Calculated properties

| Crystal | System | Method | Remark | Substrate work function before coating [eV] |
|---|---|---|---|---|
| bare Ta(110) | ordered monolayer of the carboxylic acid C12H24O2 (R-COOH → RCOO* + ½ H2, R = undecyl), 3.72 molecules per nm², 2 per cell | BEEF-vdW on rev-vdW-DF2 geometries | not checked against measurements | 5.01 |
| Ta-terminated (0001) face of θ-TaN | ordered monolayer of the thiol C18H38S (R-SH → RS* + ½ H2, R = octadecyl), 1-molecule cell, 4.48 molecules/nm² | BEEF-vdW on rev-vdW-DF2 geometries | not checked against measurements | 5.26 |
| (111) face of bare iridium | ordered monolayer of the thiol C6H5F9S (R-SH → RS* + ½ H2, R = 1H,1H,2H,2H-perfluorohexyl), 1-molecule cell, 2.24 molecules/nm² | rev-vdW-DF2 | not checked against measurements | 5.79 |